Calculated properties

| Compound | Symmetry | Case | Functional | Remark | net magnetization [μB per atom] |
|---|---|---|---|---|---|
| NiCu | C2/m | - | DFT (r2SCAN) | - | 0.19 |
| dittmarite-type KH2NiPO5 | - | - | DFT (PBEsol) | - | 0.20 |
| orthorhombic Fe2Ir | Cmcm | - | DFT (PBEsol) | not the ground state; doubtful | 0.02 |
| MgVO3 | Cmcm | (110) surface, 4.7 Å film | N12-SX | - | 0.20 |
| tetragonal NiBi2O6 | P42/mnm | (0 0 1) slab, 4.9 Å thin film | hybrid DFT (HSE06) | - | 0.22 |
| monoclinic VTeI | P21/m | 2D sheet, 2-layer stack | rSCAN | - | 0.67 |
| RbFeS2 | C2/c | - | DFT (PBEsol) | - | 0.25 |
| monoclinic MnPdCo3Ni3 | Pm | - | optB86b-vdW | - | 1.35 |
| cubic VMnRuZn | F-43m | (1 1 0) slab, 6.2 Å thin film | DFT (PBEsol) | doubtful | 0.52 |
| trigonal Mn2Ga2Sn | P-3m1 | - | DFT (r2SCAN) | - | 0.99 |
| orthorhombic FeBiO4 | Cmmm | - | DFT (LDA) | - | 0.68 |
| orthorhombic MgTbNi | Cmcm | (0 0 1) slab, 5.9 Å thin film | DFT (PBEsol) | - | 2.03 |